Computed values

Task: estimate the SevenNet-0 (machine-learned potential) result for Fe substituting for Cu in ZrCuGa (space group Pnma) (1 in 8).
Answer: substitution energy 0.09 eV

Q: What does r2SCAN+SOC give for a neutral Pd-on-In antisite defect (PdIn) in Au3 In3 Pd2 (space group P31m, #157) (24-atom cell, μ$_i$ = μ$_i$(pure element))?
A: The formation energy is 0.51 eV.

Task: estimate the r2SCAN meta-GGA result for an Ag dopant on a Na site (AgNa) (site 1 of 2) in Cl6 Li1 Na2 Tl1 (space group R3, #146) (substituted fraction x = 1/6).
Answer: substitution energy 2.93 eV

Task: estimate the SOGGA result for Zn substituting for Ca in Ca3AlO (space group Pm-3m) (1 in 24).
Answer: density of states within about 0.4 eV of the Fermi level 0.524 states/eV per atom

Task: estimate the r2SCAN+D3(BJ)-ATM result for a (010) slab of Cd1 Mg1 Se1 Te1 (space group Cc, #9) (8.8 Å thin film).
Answer: electron affinity 3.55 eV

Task: estimate the DFT (PBEsol) result for the (0001) surface of Fe2Al (space group P-3m1) (12.7 Å film).
Answer: work function 3.90 eV

Q: What does HSE03 give for the (010) surface of Pb4SnSTe4 (space group Cm) (6.9 Å film)?
A: The theoretical band gap is 0.48 eV.

Task: estimate the optPBE-vdW result for a (110) film of Au4 Ca5 Pd1 (~8 Å thick, outermost Au replaced by Li).
Answer: theoretical band gap 0.00 eV